DFT results

BaAl2Te2Se2 [Cccm] by r²SCAN+rVV10 => electron mass (along b) 0.37 m_e, electron mass (along a) 0.45 m_e, electron mass (along c) 0.59 m_e
orthorhombic LaFeO3 (lanthanum ferrite) [Imma, no. 74] by r²SCAN+U => electron mass (along a) 9.1 m_e, electron mass (along c) 9.4 m_e, electron mass (along b) 19 m_e
tetragonal Rb2ThBr5Cl [I4mm, no. 107] by r²SCAN+rVV10 => electron mass (in the ab plane) 19 m_e, electron mass (along c) 20 m_e
RbBeMnS3 [Cmcm] by r2SCAN => electron mass (along a) 0.47 m_e, electron mass (along b) 15 m_e, electron mass (along c) 42 m_e
Li6CrBr8 [I4/mmm] by r²SCAN+U => electron mass (in the ab plane) 1.9 m_e, electron mass (along c) 12 m_e
C16H32O4 [P-1] by r²SCAN+rVV10 => electron mass (at 12° from [1−1−1]) 39 m_e
orthorhombic Rb2WSe4 (rubidium tetraselenotungstate) [Pnma, no. 62] by r²SCAN+rVV10 => electron mass (along b) 0.62 m_e, electron mass (along c) 1.4 m_e, electron mass (along a) 1.7 m_e
monoclinic Ba5RhBr5 [C2/m, no. 12] by r²SCAN+rVV10 => electron mass (at 2° from [101]) 1.8 m_e, electron mass (at 21° from c) 4.8 m_e, electron mass (along b) 5.1 m_e
orthorhombic Fe2OF3 [Amm2, no. 38] by r²SCAN+U => electron mass (along a) 17 m_e, electron mass (along b) 30 m_e, electron mass (along c) 32 m_e
monoclinic RbK2GdF6 [C2/m, no. 12] by r2SCAN => electron mass (at 15° from a) 0.58 m_e, electron mass (along b) 0.59 m_e, electron mass (at 15° from the normal to the ab plane) 0.63 m_e
monoclinic VBr3 (vanadium(III) bromide) [C2/c, no. 15] by r²SCAN+U+rVV10 => electron mass (along b) 22 m_e
monoclinic LaHoS3 [P2_1/m, no. 11] by r2SCAN => electron mass (along b) 0.39 m_e, electron mass (at 8° from c) 0.57 m_e, electron mass (at 8° from the normal to the bc plane) 0.61 m_e
orthorhombic CH3KN2O [Pbca, no. 61] by r²SCAN+rVV10 => electron mass (along a) 0.65 m_e, electron mass (along c) 0.71 m_e, electron mass (along b) 0.91 m_e
Ba3Sb2(PO4)4 [C2/c] by r2SCAN => electron mass (at 2° from c) 3.7 m_e, electron mass (along b) 29 m_e, electron mass (at 2° from the normal to the bc plane) 38 m_e
monoclinic C6H4N2Se [P2_1/c, no. 14] by r²SCAN+rVV10 => electron mass (along b) 1.7 m_e, electron mass (at 3° from c) 5.4 m_e, electron mass (at 3° from the normal to the bc plane) 19 m_e
orthorhombic MgTeO4 [Pnc2, no. 30] by r2SCAN => electron mass (along c) 0.38 m_e, electron mass (along a) 0.41 m_e, electron mass (along b) 0.45 m_e
K6MnS4 [P63mc] by r²SCAN+rVV10 => electron mass (in the ab plane) 0.50 m_e, electron mass (along c) 0.56 m_e
orthorhombic C6HF3N4 [P2_12_12_1, no. 19] by r²SCAN+rVV10 => electron mass (along a) 4.6 m_e, electron mass (along b) 13 m_e
orthorhombic CaU(PO4)2 [Pnma, no. 62] by r²SCAN+U => electron mass (along b) 7.0 m_e, electron mass (along a) 8.6 m_e, electron mass (along c) 33 m_e
monoclinic Cd2ScNbO6 [P2_1/c, no. 14] by r2SCAN => electron mass (at 2° from a) 0.33 m_e, electron mass (at 2° from the normal to the ab plane) 0.48 m_e, electron mass (along b) 0.70 m_e
monoclinic Np(SO4)2 [C2/m, no. 12] by r2SCAN => electron mass (along c) 3.5 m_e
monoclinic CsAcZnO3 [P2_1/m, no. 11] by r2SCAN => electron mass (at 10° from the normal to the bc plane) 0.36 m_e, electron mass (along b) 0.44 m_e, electron mass (at 10° from c) 0.53 m_e
orthorhombic Li2CuN [Pnma, no. 62] by r2SCAN => electron mass (along a) 0.22 m_e, electron mass (along c) 0.29 m_e, electron mass (along b) 0.41 m_e
Ca10Si3O12(SO4)3F2 [P-6] by r2SCAN => electron mass (in the ab plane) 0.54 m_e, electron mass (along c) 0.58 m_e